DFT results

At the PET-OMat-S (machine-learned potential) level, orthorhombic Ca3YLu2Ni6 (Cmmm) (remark: without LO-TO splitting) shows a top optical phonon of 208 cm-1.
According to DFT-PBEsol, rhombohedral YInS2 (R-3m) has a hole mass (harmonic mean over directions) of 0.270 m_e, a shear modulus (Hill average) of 27.61 GPa, a Young's modulus (Hill average) of 69.54 GPa, an elastic constant C11 of 86.19 GPa and an elastic constant C12 of 23.15 GPa.